DFT results

N12-SX run on NiTaO4 (space group I41md), (110) slab, t_film = 9.3 Å finished: net moment = 0.17 μB/atom
DFT (PBEsol) run on Mn8Fe3NiAs4 (space group P-43m) (remark: doubtful) finished: net moment = 0.75 μB/atom
SCAN+rVV10 run on Co2NiCu3 (space group P3m1), (11-20) surface, 7.4 Å film finished: net moment = 0.71 μB/atom
hybrid DFT (HSE06) run on Sr2CuCrO3S (space group P4/nmm), (100) slab, t_film = 5.8 Å finished: net moment = 0.38 μB/atom
rVV10 run on VPt2SSe5 (space group Cm), sheet, 1 layer finished: net moment = 0.11 μB/atom
DFT (r2SCAN) run on LaMn6Sn4Ge2 (space group P6/mmm) finished: net moment = 1.69 μB/atom
AM05 run on MnNbO4 (space group I-4m2), (100) surface, 5.8 Å film finished: net moment = 0.67 μB/atom
DFT (PBEsol) run on CsK2OsO4 (space group I-4m2), (100) slab, t_film = 12.8 Å finished: net moment = 0.12 μB/atom